DFT results

Task: estimate the DFT (r2SCAN) result for HfZrTi2O8 (hafnium zirconium titanium oxide) (Cm) (-3% uniaxial strain along [010]).
Answer: frequency of the lowest Γ-point optical mode (negative values denote imaginary frequencies) 99.93 cm^-1, relative permittivity εr (electronic contribution, averaged over directions) 4.508 and long-wavelength index of refraction (isotropic average) 2.123